DFT results

At the HSE06 hybrid DFT level, a tantalum interstitial in indium phosphide (in the lowest-lying minimum on its diffusion path) (remark: the same calculation in r2SCAN missed its lab check) shows a relaxation volume ΔV_rel of the +4 charge state, Fermi energy at the valence band edge of 35.6 Å3 and a relaxation volume for q = +4, EF at the CBM of 92.4 Å3.

According to PBEsol ΔSCF on r2SCAN geometries, a substitutional gallium impurity at the zirconium site next to a substitutional silicon impurity at the zirconium site in monoclinic zirconia (space group P2₁/c, No. 14) (charge -1, atom: Si with 4 O at 1.65 to 1.68 Å, part of the defect) (remark: such values missed their lab check; the frozen core may make Si's shifts 10 to 20% too large) has a Si 2p binding energy minus that of silicon substituting for zirconium in charge state 0 of -0.54 eV.